DFT results

amorphous InGaZnO4 of low density (4.75 g/cm³), O atom (bonded to 1 In, 1 Ga and 1 Zn; to 2 In, 1 Ga and 1 Zn without the defect; 3.82 Å from the defect) at an O vacancy (charge +2; the missing O was bonded to 3 In and 1 Ga; nearest metals In at 2.0 Å, Ga at 2.2 Å, In at 2.4 Å, In at 2.8 Å and Zn at 3.5 Å)
functional: LAK on r2SCAN geometries
remark: such values missed their lab check; a learned potential made the glass
¹⁷O NMR quadrupolar coupling parameter C_Q: 4.13 MHz